Calculated properties

Crystal  Space group  System  Theory  Remark  Result
FrKCl2  R-3m, no. 166  (11-20) surface plane, thickness t = 4.7 Å  r2SCAN meta-GGA  -  ionization energy 6.10 eV
C15 TaCo2  -  Ti-on-Co substitution, with 6.25% titanium  DFT (PBEsol)  -  density of states within about 0.4 eV of the Fermi level 1.353 states/eV per atom; net spin moment of the cell 0.000 μB; largest spin moment on one atom 0.001 μB; spin polarisation near the Fermi level -1.82 %
Sc8As3Se4  C2/m, no. 12  Al-on-As substitution (site 2 of 2), substitution level 1/6  DFT (PBEsol)  -  substitution energy 3.00 eV
Hf2PtAu  P21/m  -  PET-OMAD-S (machine-learned potential)  -  shear modulus (Hill average) 56.41 GPa; Young's modulus (Hill average) 151.7 GPa; Poisson's ratio (Hill average) 0.345; longitudinal speed of sound in a polycrystal 3.796 km/s; transverse speed of sound in a polycrystal 1.848 km/s; elastic Debye temperature 232.4 K
KCuS  P63/mmc  neutral Cu vacancy, 24-atom cell  DFT (PBEsol)  doubtful  net spin moment of the cell 0.250 μB; largest spin moment on one atom 0.038 μB
Fe3Al  Fm-3m, no. 225  Ga-on-Fe substitution (next to 8 Fe), with 8.33% gallium  PBEsol+DMFT  -  largest lasting moment of a d shell in the paramagnet 2.324 μB; largest instantaneous moment of a d shell 2.620 μB
La3Pd3Ge  Imm2, no. 44  (010) surface plane, thickness t = 4.3 Å  r2SCAN meta-GGA  -  surface energy 1.04 J/m²
SrGe2IBr5  Cm, no. 8  -  r2SCAN+rVV10  -  density 4.231 g/cm³; mean distance to the nearest neighbour 2.846 Å; lattice constant a 17.49 Å; lattice constant b 4.226 Å; lattice constant c 8.159 Å; β of the conventional cell 98.79 °
CuCd2InSe4  Cm, no. 8  (010) surface plane, thickness t = 6.3 Å  HISS  -  ionization energy 5.79 eV
Rb2Li2PbO4  C2/m, no. 12  (010) surface plane, thickness t = 3.4 Å  r2SCAN meta-GGA  -  electron affinity 1.85 eV
HCdOF  Pmn21, no. 31  (100) surface plane, thickness t = 12.1 Å  HSE12s  -  calculated band gap 4.21 eV
chalcopyrite AgGaS2  I-42d  Pt substituting for Ga, 1 in 8  PBEsol+SOC  doubtful: the moment doesn't fit the electron count, so bands are partly filled on this k-mesh  net spin moment of the cell 1.26 μB; largest spin moment on one atom 0.424 μB; largest orbital moment on one atom, in size 0.275 μB